Simulation summary

bixbyite indium(III) oxide in Ia-3, chlorine-on-oxygen substitution (ClO), in the q = +1 charge state by PBEsol → dNN(Cl–In) 2.40 Å, spring constant for stretching between chlorine and the closest indium atom 7.5 eV/Å², distance between Cl and its 2nd closest neighboring In atom 2.49 Å, Cl–In stretching force constant for the 2nd nearest In atom 5.1 eV/Å², separation between chlorine and its 3rd closest neighbouring indium atom 2.52 Å, Cl–In bond-stretching force constant k (3rd closest In atom) 4.4 eV/Å²
zinc-blende InP in F-43m, Cl on P's site, charge +2 by r2SCAN → separation between the chlorine atom and each of its 2 nearest indium atoms 2.89 Å, Cl–In bond-stretching force constant (2 nearest In neighbours) 0.0 eV/Å², distance from Cl to each of its 3rd to 4th closest In neighbors 2.89 Å, Cl–In bond-stretching force constant k (3rd–4th closest In atoms) 0.0 eV/Å²